First-principles data

With PET-OMat-S (machine-learned potential), we obtain for Al$_{4}$PdGd$_{2}$Si$_{2}$ [I4/mmm, no. 139] an elastic constant C44 of 50.98 GPa, a Poisson's ratio (Hill average) of 0.261, a longitudinal speed of sound in a polycrystal of 5.341 km/s, a transverse speed of sound in a polycrystal of 3.038 km/s and an elastic Debye temperature of 375.3 K.
With SevenNet-l3i5 (machine-learned potential), we obtain for PtCoY$_{2}$ [P4/mmm, no. 123] (on the lattice of Y2CoNi) an elastic constant C44 of 10.21 GPa, a Poisson's ratio (Hill average) of 0.418, a longitudinal speed of sound in a polycrystal of 3.888 km/s, a transverse speed of sound in a polycrystal of 1.455 km/s and an elastic Debye temperature of 183.5 K.
Calculations on Y2Hf2Co3 [R-3m] with SevenNet-0 (machine-learned potential) (remark: doubtful: it relaxed to a cell whose proportions differ from the given one's by over 8%) yield an elastic constant C44 of 28.39 GPa, a Poisson's ratio (Hill average) of 0.388, a longitudinal speed of sound in a polycrystal of 3.690 km/s, a transverse speed of sound in a polycrystal of 1.577 km/s and an elastic Debye temperature of 194.2 K.
Calculations on RhIrFe$_{6}$Ti$_{8}$ [I4/mmm, no. 139] with PET-OMat-S (machine-learned potential) yield an elastic constant C44 of 72.34 GPa, a Poisson's ratio (Hill average) of 0.328, a longitudinal speed of sound in a polycrystal of 5.938 km/s, a transverse speed of sound in a polycrystal of 3.003 km/s and an elastic Debye temperature of 421.3 K.